compound; symmetry; system; functional; remark; result
rhombohedral AsP₃; R3; -; r²SCAN; -; "shear modulus (Hill average) 24.14 GPa; Young's modulus (Hill average) 61.16 GPa; elastic constant C11 78.86 GPa; elastic constant C12 27.73 GPa; elastic constant C13 31.48 GPa; elastic constant C33 57.63 GPa"
tetragonal O₂RbSc; I4̄2d; (110) facet, 6.3 Å thick film; r2SCAN+D3(BJ); -; ionization energy 4.49 eV
orthorhombic LaSTe₂; Cmcm; nanosheet, 2-layer stack; HSE06+D3(BJ); doubtful; work function 4.89 eV
monoclinic Ga₂SSeTe; Cm; substitutional Cl impurity at the S site, on 1 of 6 sublattice sites; r²SCAN; -; substitution energy 0.94 eV